Simulation summary

## heavily bismuth-doped Si3Ge (P-4m2) with 4.17% silicon-site substitution (1.5×10²¹ cm⁻³), ordered alloy, periodic array of neutral dopants, site beside 2 Si and 2 Ge, at the undoped r2SCAN lattice, a competing form, moved to the site beside 4 Si, site symmetry -42m
DFT (r2SCAN) results
remark: not checked against measurements
energy relative to the preferred form with site symmetry mm2: 0.17 eV
mean nearest-neighbor distance of Bi: 2.630 Å
displacement of Bi from the lattice site: 0.00 Å

## exit-channel complex of the gas-phase AlF3 + Zn(C2H5)2 → Al(C2H5)F2 + Zn(C2H5)F ligand exchange, multiplicity: singlet
ωB97X-D3(BJ) results
Zn-F distance (bond that the reaction forms): 1.99 Å
Zn-F Mayer bond order (bond that the reaction forms): 0.35

## rhenium [P63/mmc], ruthenium diffusion by exchange with a vacancy, substituting for Re, as a complex with a vacant Re site
DFT (r2SCAN) results
remark: not checked against measurements
migration barrier (in all three dimensions): 1.93 eV
top of the highest hop in which the guest moves (above the lowest guest-vacancy pair): 1.93 eV
solute-vacancy binding energy (positive if they attract): 0.03 eV

## amorphous SiO2 with 4.1 OH groups/nm², Hf atom (bonded to 4 O, and to O of the surface) of intact adsorbed Hf(OMe)4, adsorbate coverage of 0.69 per nm²
PBEsol ΔSCF on r2SCAN+rVV10 geometries results
remark: not checked against measurements; one small patch, and a learned potential made the glass; the surface is metastable, as it has a lower form; less sure for a transition metal in a compound
core-level Hf 4f7/2 binding-energy shift (relative to Hf bonded to 4 O in gaseous Hf(OMe)4): 0.41 eV

## surface reaction Ti(NH)F4(ads) → Ti(HF)NF3(ads) on TiN(100) with N/Ti termination
harmonic transition-state theory on r2SCAN+rVV10//rev-vdW-DF2 results
remark: the same calculation in rev-vdW-DF2 missed its lab check on barriers
log10 of the forward rate constant in s⁻¹ (200 °C): -7.7
log10 of the forward rate constant in s⁻¹ (300 °C): -4.1
log10 of the forward rate constant in s⁻¹ (400 °C): -1.5
log10 of the backward rate constant in s⁻¹ (300 °C): 11.2

## bare Si(100) p(2×2) surface with tilted dimers, O atom (bonded to C) of intact adsorbed COS, adsorbate coverage of 0.85 per nm²
r2SCAN+rVV10 results
remark: partly dissociated, with a bond stretched by over 18%
bond length O-C: 1.19 Å
height above the adsorbate-free surface's top heavy atom: 2.5 Å

## the gas-phase dissociative electron attachment e⁻ + 1,4-C6H4F2 → C6H4F (SMILES Fc1cc[c]cc1) + F⁻, parent molecule: 1,4-difluorobenzene
B2GP-PLYP-D3(BJ)//ωB97X-D3(BJ) results
remark: not checked against measurements
thermochemical threshold energy at 0 K: 2.04 eV

## a-SiCN:H with 39 at.% H (modeled as Si36N22C28H54), reaction Si-H + H2S → Si-SH + H2 of one molecule with one Si-H bond, at one 1.49 Å bond picked as typical, with the attacked Si bonded to H at 1.49, N at 1.73, N at 1.78 and C at 1.95 Å, and the leaving H to 1 Si, in the product
r2SCAN+rVV10 results
remark: the glass is a bond-switching model
distance from the attacked Si to the molecule's S: 2.11 Å

## C dangling bond with three Si back bonds near the interface of SiO2 on 4H-SiC{0001} polar faces, 0.8 Å into the 4H-SiC from interface 2, the C face, (000-1), of 4H-SiC against SiO2, total charge 0, reaction: C-H + H2O → C-OH + H2
HSE06 + transition-state theory with a kT/h prefactor results
remark: one path at one site in one model; an end point may not be fully relaxed; more than one step, with one saddle converged; not checked against measurements
log10 of the zero-point-corrected forward rate per second (at 125 °C): -40.7
log10 of the zero-point-corrected forward rate per second (at 400 °C): -18.6

## W_Ga point defect close to the interface of amorphous Al2O3 on amorphous InGa3Zn2O8, in the amorphous InGa3Zn2O8, 0.6 Å away from interface 1
hybrid DFT (HSE06) results
remark: one site in one model; shallow levels aren't counted; includes a wider rearrangement of the stack
stable charge across the gap of amorphous InGa3Zn2O8: 3 e

## isolated V⁰–W⁰ atom pair, spin-polarized (unrestricted), lowest state found
scalar-relativistic r2SCAN results
expectation value of S² (1.3 Å apart): 0.75
expectation value of S² (1.4 Å apart): 0.75
expectation value of S² (1.5 Å apart): 0.76
expectation value of S² (1.6 Å apart): 0.76
expectation value of S² (1.8 Å apart): 1.37
expectation value of S² (2 Å apart): 2.25

## the reaction CO* → C* + O* on Rh(111) precovered with 6.0 CO per nm², 1.01 nm² cell
optB88-vdW//rev-vdW-DF2 results
remark: the same calculation in rev-vdW-DF2 missed its lab check on clean surfaces' barriers
activation barrier from the adsorbed reactant: 3.01 eV
reverse activation barrier from the separately adsorbed products: 1.59 eV
energy of the transition state relative to the gas-phase reactant: 1.14 eV
energy of the transition state less that on the clean surface, both relative to the gas: 0.31 eV

## clean Si(001)-2×1, with one As atom just under the site, reaction SiH4(g) → SiH3* + H* (dissociative adsorption) at the two atoms of one dimer (bare Si and bare Si), 2.36 nm² cell
RPBE//r2SCAN+rVV10 results
remark: not checked against measurements
adsorption energy before reaction (negative if bound): 0.21 eV
reaction energy (from the separated reactants to the product): -1.49 eV

## a-HfO2 with 6.7 F/nm², reaction Hf(CH3)4* → Hf vacancy + Hf(CH3)4(g) at a top Hf atom (originally bonded to 5 F and 1 O), A = 1.19 nm² per surface cell
r2SCAN+rVV10 results
remark: not checked against measurements; a state may be metastable; one patch of a glass that a learned potential made; the surface is metastable, as it has a lower form
desorption energy of the etch product: 2.92 eV

## indium gallium zinc oxide [P2/m], F_O–N_O complex, ordered-cation model, ground-state structure for each q
hybrid DFT (HSE06) results
remark: not checked against measurements
relaxation volume (charge +1, Fermi level at the valence band top): 7.0 Å³
relaxation volume (charge +1, Fermi level at the conduction band bottom): 10.7 Å³

## iridium [Fm-3m], interstitial N paired with Ti substituting for Ir, 108-site cell, d_pair = 4.22 Å, 1 host neighbor in common, CN(N–Ir) = 4
RPBE on rescaled r2SCAN geometries results
remark: not checked against measurements
binding energy (positive if they attract): 0.048 eV